1. barium strontium titanium oxide Ba2SrTi3O9 in Pmm2, #25: MACE-MPA-0 (machine-learned potential) softest optical mode frequency at q = 0 (negative if unstable) -124.6 cm^-1
2. cobalt silver silicide CoAgSi2 in Pmn21, #31, 6 GPa: PBEsol near-Fermi-level density of states (DOS, window half-width ≈ 0.2 eV) 0.386 states/eV per atom